Computed values

Zr₂Ti₂As₃ (I2₁3, #199) / r2SCAN / density: 6.65 g/cm³ / energy above competing phases: 148 meV/atom / cohesive energy: 5.22 eV/atom / states at Fermi level: 0.77 per eV per atom
RhPtBi4 (C2/m), no spin / r2SCAN / shear modulus: 14 GPa / Young's modulus: 37 GPa